First-principles data

Cu3PdLa2As4 in P-4m2, neutral copper-on-lanthanum antisite defect (CuLa), 30-atom cell by GGA-PBEsol → density of states within about 0.4 eV of the Fermi level 0.353 states/eV per atom
Mo8Ti in I4/mmm, (110) surface, 13.3 Å film by LDA (VWN) → calculated band gap 0.0 eV
CrCo2 in Cmcm by HSE12s → calculated band gap 0.0 eV
TeSe2 in R-3m, sheet, 3 layers by PBEsol+D3(BJ) → calculated band gap 0.2 eV
PdAg2F5 in C2/c, (110) surface, 9.6 Å film by HSE → calculated smallest direct gap 0.537 eV
Al2Cu3CoTi2 in Pm by HSE → density of states within about 0.4 eV of the Fermi level 0.442 states/eV per atom
alpha-copper indium selenide, lithium atom occupying an indium lattice site (LiIn), 1 in 10 by r²SCAN → substitution energy -0.2 eV
Al2NiIr2Zr3Mg in Amm2 by r²SCAN → density 8.507 g/cm³, mean distance to the nearest neighbour 2.611 Å, mean distance from Al to its 2 nearest neighbours 2.431 Å
PbSn2SSe2 in I4/mmm, neutral S vacancy, 30-atom cell, from the pure elements by HSE (remark: doubtful: it includes the strain energy of another functional's geometry) → formation energy 2.2 eV
CrNi4 in I4/m, (110) surface, 11.7 Å film by optB88-vdW → work function 4.2 eV
cementite-type Cr3C by HSE12s → density of states within about 0.4 eV of the Fermi level 0.508 states/eV per atom
GaAlAg2SSe3 in P1 by r²SCAN → volume 24 Å³/atom